First-principles data

scalar-relativistic CCSD(T) gives an isolated neutral Al–W atom pair (lowest state found, referenced to the free atoms) (remark: not checked against measurements; lacks spin-orbit coupling, which matters here) an E_int at R = 1.5 Å of 13.59 eV, an E_int at R = 1.6 Å of 8.868 eV, an E_int at R = 1.8 Å of 3.170 eV, an E_int at R = 2 Å of 0.344 eV, an E_int at R = 2.2 Å of -1.328 eV and an E_int at R = 2.4 Å of -2.085 eV.